Computed values

When a neutral missing O atom (site 1 of 5) in a sheet of Nb2O5 (simulation box of 28 atoms) is calculated with PBEsol, the distance between the outermost atomic planes is 7.557 Å, the average outward displacement of the defect's nearest neighbors is -0.020 Å and the maximum change in position of a host atom is 0.234 Å. When the In4Sn (010) surface [No. 12] (film 3.6 angstroms in thickness) is calculated with LDA, the E_vac − E_F is 4.16 eV. When the PtBi2 (100) surface [No. 139] (film 6.8 angstroms in thickness) is calculated with PBEsol, the density of states within about 0.2 eV of the Fermi energy is 0.571 states/eV per atom. We ran PBEsol on LiBaBi [No. 189] and found that its calculated maximum bandgap in the neighbourhood of the Fermi energy is 0.455 eV and its calculated energy separation between the highest filled and lowest empty states is 0.455 eV. We ran MEAM (force field) on the CoCu2 (111) surface [No. 225] (film 6.4 angstroms in thickness) (remark: doubtful: the cells may differ in a second way, such as a distortion that only some of them made, so their differences needn't come from the stated change) and found that its surface energy σ is 0.71 J/m2. We ran PET-MAD-S 1.6 (machine-learned potential) on the (11-20) surface of InBP2 [R3m] (5.5 Å film) and found that its surface energy σ is 0.33 J/m2. When the (100) surface of GeSi5 [Imm2] (7.8 Å film, hydrogen-capped) is calculated with HSE06@PBE, the valence band maximum below the vacuum level is 5.10 eV. We ran r2SCAN on In-site Mg (next to 1 As, 1 P and 2 Sb) in In2Al2SbPAs2 [No. 6] (with 25% magnesium) and found that its lattice constant a is 6.032 Å, its unit cell dimension b is 4.033 Å, its lattice parameter c is 8.515 Å, its doped-site bond distance d_avg, averaged over the 4 nearest neighbours is 2.684 Å and its ΔV_atom/V_atom is -1.415 %. When IrCo3 [No. 187] is calculated with PBE, the magnetic moment per atom is 1.24 μ_B/atom. When TiSi4C5 [R3m] is calculated with r2SCAN+rVV10+SOC, the atomic volume is 10.8 Å³/atom. When a neutral missing Ta atom in TaC [No. 139] (-1.6% biaxial strain in the (001) plane, 32-atom supercell) is calculated with rSCAN, the density of states within about 0.4 eV of the Fermi energy is 0.297 states/eV per atom. When a neutral Zr vacancy in C15 ZrMo2 [Fd-3m] (24-atom cell) is calculated with LDA, the density of states within about 0.4 eV of the Fermi energy is 0.869 states/eV per atom. When Ba6N2BiSb [No. 187] is calculated with RPBE, the electron effective mass is 0.21 m_e. We ran r2SCAN+rVV10 on a neutral S-on-vanadium antisite defect in WVS2Se2 [No. 156] (simulation box of 24 atoms) and found that its density of states within about 0.4 eV of the Fermi energy is 0.248 states/eV per atom, its spin polarization near E_F is 14.42 %, its total spin moment per cell is 1.002 μ_B and its largest atomic spin magnetic moment is 0.516 μ_B. When the Mg4SiGe (101) surface [No. 123] (film 3.6 angstroms in thickness) is calculated with MACE-MPA-0+D3(BJ) (machine-learned potential), the surface energy σ is 0.93 J/m2. When the GdY2N3 (11-20) surface [No. 164] (film 5.2 angstroms in thickness) is calculated with SevenNet-l3i5+D3(BJ) (machine-learned potential), the surface energy σ is 2.60 J/m2.